According to DFT (r2SCAN), CaYPt2Cd (space group C2) has a density of states within about 0.4 eV of the Fermi level of 0.441 states/eV per atom, a highest zone-centre vibration of the computed cell of 228.5 cm⁻¹ and an energy of mixing from Ca2Pt2Cd and Y2Pt2Cd in the Immm structure of -0.375 meV/atom.